DFT results

According to ωB97X-D3(BJ), gaseous ReO(OMe) (name: methoxooxorhenium) has a ZPE of 1.223 eV, a lowest harmonic frequency of 74 cm⁻¹ and a maximum harmonic wavenumber ν̃_max of 3153 cm⁻¹.
According to ωB97X-D3(BJ), gaseous SiClBr3⁺ (doublet, cation of: tribromochlorosilane) has a ZPE of 0.158 eV, a lowest harmonic frequency of 82 cm⁻¹ and a maximum harmonic wavenumber ν̃_max of 685 cm⁻¹.